Simulation summary

| Compound | Symmetry | System | Functional | Remark | Copper-63 isotropic hyperfine parameter [MHz] |
|---|---|---|---|---|---|
| wurtzite GaN | P63mc | Cu on Ga's site, charge -1, spin 1/2, about Cs symmetry, nucleus: Cu with 4 N at 1.96 to 2.05 Å, part of the defect and with the most spin | PBEsol on HSE06 geometries | transition-metal guests' couplings missed their lab check; not a gapped ground state in this method; much of the isotropic part may be the PAW potential's error; the orbital term is left out, and may be large | -130 |